- diamond(111):H, neutral As atom on C's site, 0.88 nm² simulation cell: RPBE//r²SCAN+rVV10 (remark: r2SCAN+rVV10 missed its lab check; a carrier lies partly on the slab's underside; its electronic state is in doubt) segregation energy from the eighth atomic layer to the second atomic layer (negative if favourable) -1.62 eV, segregation energy from the eighth atomic layer to the third atomic layer (negative if favourable) -0.62 eV, segregation energy from the eighth atomic layer to the fourth atomic layer (negative if favourable) -0.18 eV, segregation energy from the eighth atomic layer to the top atomic layer, with that site's H gone to the gas as ½ H2 (negative if favourable) -6.05 eV